First-principles data

Within PBE, Ni7Pt2Fe2Mn (Pmmm, orthorhombic) (using the MnFe2Co2Ni7 cell parameters) is found to have an electronic density of states near the Fermi level (within about 0.4 eV) of 0.875 states/eV per atom, a spin polarisation of the electronic states near the Fermi level of -30.81 % and a maximum local spin moment of 3.285 μB.